crystal & space group & theory & result \\
\hline
RbTl2TaSe4 & I-42m & HLE16 & median energy of the optical transitions 5.074 eV \\
monoclinic CaH$_{4}$O$_{2}$BrCl & Cm & MN15-L & median energy of the optical transitions 9.981 eV \\
LuScInF7 & Immm & r2SCAN & median energy of the optical transitions 9.258 eV; energy of mixing from Sc2InF7 and Lu2InF7 in the Cmmm structure 1.141 meV/atom \\
Ba2MgH6 & P-3m1 & PBE0 & median energy of the optical transitions 7.787 eV \\
monoclinic Li$_{4}$SrBi$_{2}$ & C2/m & HSE06 & median energy of the optical transitions 3.448 eV \\
cubic SiC$_{2}$N$_{4}$ & Pn-3m & SCAN+rVV10 & median energy of the optical transitions 6.859 eV \\
orthorhombic CsSr$_{2}$SbO$_{5}$ & Immm & mBJ & median energy of the optical transitions 10.60 eV \\
Lu2Sn2O7 & Fd-3m & PBEsol & median energy of the optical transitions 8.535 eV \\
triclinic Al$_{3}$GaSe$_{2}$S$_{2}$Te$_{2}$ & P1 & r2SCAN & median energy of the optical transitions 5.892 eV; energy of mixing from Ga2SeSTe and Al2SeSTe in the Cc structure 4.323 meV/atom \\
orthorhombic CsNa$_{2}$AgO$_{2}$ & Fmmm & HSE06 & median energy of the optical transitions 7.010 eV \\
triclinic Si$_{2}$Sb$_{2}$TeS$_{5}$ & P1 & r²SCAN+D3(BJ) & median energy of the optical transitions 3.794 eV; energy of mixing from SiSbTe3 and SiSbS3 in the R-3 structure 7.140 meV/atom \\
monoclinic Mg$_{4}$CdBeS$_{3}$Te$_{3}$ & Cm & r2SCAN & median energy of the optical transitions 6.042 eV; energy of mixing from Cd5BeS3Te3 and Mg5BeS3Te3 in the Cm structure 12.37 meV/atom \\